GGA-PBEsol predicts that Ga$_2$B$_3$P$_5$ (Cm) has a cell volume per atom of 14.5 Å³ per atom.
MACE-MPA-0 (machine-learned potential) gives TiGe (Cmcm) a cell volume per atom of 16.0 Å³ per atom.
PET-OMat-S (machine-learned potential) gives ZnCd$_3$S$_4$ (Cm) a cell volume per atom of 24.6 Å³ per atom.
GGA-PBEsol predicts that HgCd$_3$SeTe$_3$ (Cm) has a cell volume per atom of 32.7 Å³ per atom.